Computed values

With r2SCAN+rVV10, we obtain for silver vanadium selenide (AgV₃Se₆) in P3̄1m (element: Ag) a theoretical electronic band gap of the fully Ag-deintercalated structure of 0.00 eV.